Calculated properties

| compound | space group | system | theory | remark | result | experimental value |
|---|---|---|---|---|---|---|
| (100)-oriented AgCu2Sn surface | Pmmn | 6.6 Å thick film | DFT (PBEsol) | doubtful | D(E) averaged from about 0.2 eV below to about 0.2 eV above E_F 0.367 states/eV per atom | - |
| RhGe | Pnma | (001) surface, 6.5 Å film | DFT (PBE) | - | computed E_gap 0.00 eV | bulk RhGe (B31 (MnP type), Pnma): band gap 0 eV (a metal, no gap) |
| PdNb2Se6 | - | 2D sheet | DFT (PBEsol) | - | E_f -0.68 eV atom⁻¹ | - |
| ordered Mg0.75Zn0.25O | Pm-3m | aluminum incorporated on the zinc sublattice, site fraction 1/4 | LAK | doubtful | total spin moment per cell 0.344 μB; highest spin magnetic moment among all atomic sites 0.039 μB | - |
| tetragonal WSi2 | I4/mmm | (001) surface, 3.9 Å film | revPBE | - | work function φ 4.36 eV | WSi2 (I4/mmm): work function 4.62 eV |
| β-Ga2O3 | C2/m | (100) surface, 11.9 Å film | HSE06@PBE | - | computed E_gap 3.95 eV | bulk Ga2O3 (β, C2/m): optical gap 4.7 eV (single crystal, (100) face, UV transmission) |
| (100)-oriented Na3BiO4 surface | I-42m | 10.5 Å thick film | DFT (PBE) | - | γ_surf 0.67 J/m2 | - |
| cubic potassium hexachlorohafnate(IV) | - | - | r2SCAN meta-GGA | - | V/N 27.6 Å³/atom | - |
| lead monoselenide (PbSe) | Cmcm | 2D sheet, layer count 4 | rev-vdW-DF2 | - | conduction band minimum below the vacuum level 3.74 eV | PbSe (Fm-3m): electron affinity 4.2 eV |
| ferroselite (iron diselenide) | - | (010)-oriented surface, 17.4 Å thick film | DFT (PBEsol) | doubtful | ionization potential (IP) 4.90 eV | - |
| lacunar spinel GaNb4Se8 | - | - | GFN1-xTB (tight binding) | - | D(E) averaged from about 0.4 eV below to about 0.4 eV above E_F 0.954 states/eV per atom | - |
| BaPtSi | P213 | - | CHGNet 0.3.0 (machine-learned potential) | - | V/N 25.3 Å³/atom | - |
| (110)-oriented Fe2CoPd surface | P4/mmm | 5.7 Å thick film | PET-OMat-S (machine-learned potential) | - | γ_surf 2.00 J/m2 | - |
| Pb4SnSe5 | I4/mmm | - | DFT (PBE) | doubtful: the gap is so narrow that the bands may be crossed or inverted | computed E_gap 0.13 eV | - |
| (110)-oriented bcc indium metal surface | - | 5.4 Å thick film | DFT (PBE) | - | γ_surf 0.34 J/m2 | In (I4/mmm): mean surface energy 0.6 J/m² |
| HfNi | - | (001) film, about 8 Å thick | DFT (PBEsol) | - | D(E) averaged from about 0.2 eV below to about 0.2 eV above E_F 0.846 states/eV per atom | - |
| (11-20)-oriented ordered Mg0.5Cd0.5Se surface | R3m | 6.5 Å thick film | PBE+D3(BJ) | - | computed minimum direct band gap 2.055 eV | - |
| WMoN2 | P3m1 | (11-20) surface, 7.3 Å film | PET-MAD-S 1.6 (machine-learned potential) | - | γ_surf 1.45 J/m2 | - |
| ZrSeS2 | - | 2D sheet | WC | doubtful | conduction band minimum below the vacuum level 4.88 eV | - |
| hcp copper | P63/mmc | neutral nitrogen interstitial, +2% biaxial strain in the (0001) plane, 36-atom supercell | DFT (PBEsol) | - | D(E) averaged from about 0.4 eV below to about 0.4 eV above E_F 0.291 states/eV per atom | - |
| HfSeS | P2/m | - | PBE+D3(BJ) | - | V/N 23.1 Å³/atom | - |
| vanadium(IV) oxide(R) | - | (001)-oriented surface, 4.3 Å thick film | DFT (PBE) | - | D(E) averaged from about 0.2 eV below to about 0.2 eV above E_F 0.335 states/eV per atom; spin polarization ratio near the Fermi energy 98.05 %; highest spin magnetic moment among all atomic sites 0.644 μB | - |
| (11-20)-oriented TlPb surface | R-3m | 6.9 Å thick film | DFT-LDA | - | work function φ 4.05 eV | - |
| ordered LiTa0.5Nb0.5O3 | R3 | - | DFT (PBEsol) | - | ε_s 20.6 | - |